DFT results

Formula	Space group	Case	Functional	B$_0$ [GPa]
tetragonal RbCuCoTe$_2$	I$\bar{4}$m2	-	MACE-MPA-0 (machine-learned potential)	21
monoclinic Ba$_2$BiNbO$_6$	C2/m	-	DFT-PBEsol	133
tetragonal ScTaBi	I4/mmm	-	PET-OMAD-S (machine-learned potential)	100
Cs3KPd2H4	Amm2	on the lattice of Cs3RbPd2H4	DFT-PBEsol	14
orthorhombic Cu$_2$InSn	Pmc2$_1$	-	DFT-PBEsol	90
monoclinic AuAg	P2$_1$/m	-	DFT-r2SCAN	126
monoclinic PbCaFeN$_2$	C2/m	-	PET-OMat-S (machine-learned potential)	66
Cr3Co	Pm-3n	-	PET-OMat-S (machine-learned potential)	223
tetragonal La$_2$Pd$_4$P$_3$	I$\bar{4}$m2	-	MACE-MPA-0 (machine-learned potential)	110
BeCdHgSe3	Cm	-	DFT-r2SCAN	58
cubic Ta$_2$CrMn	Fm$\bar{3}$m	-	DFT-HSE06	244
Mg2PdCu3	R-3m	-	PET-OMat-S (machine-learned potential)	99
triclinic C$_{14}$H$_4$Cl$_6$N$_4$	P$\bar{1}$	-	rVV10	17
tetragonal InY$_2$Pd$_3$	P4/mmm	-	DFT-HSE06	98
Cu6AlGe	P4/mmm	-	DFT-PBEsol	151
trigonal Mg$_4$Zn$_4$S$_7$Se	P3m1	-	MACE-MPA-0 (machine-learned potential)	60